AgCo [R-3m, #166], (11-20) surface plane, 5.3 Å slab
functional: GGA-PBE
magnetic moment: 0.90 μB/atom

MoLiC2 [R-3m, #166]
functional: r²SCAN
density of states within about 0.2 eV of the Fermi level: 0.333 states/eV per atom
mean Fermi velocity: 4.605 10⁵ m/s